ZrB2 in P6/mmm, AlB2-type structure, in shear on (11-22) along [-1-123], other stresses relaxed | DFT-r2SCAN | shortest Zr-B distance (among the unstrained crystal's neighbours, at the highest stress) 2.56 Å | longest Zr-B distance (among the unstrained crystal's neighbours, at the highest stress) 2.85 Å | shortest B-B distance (among the unstrained crystal's neighbours, at the highest stress) 1.72 Å | longest B-B distance (among the unstrained crystal's neighbours, at the highest stress) 1.75 Å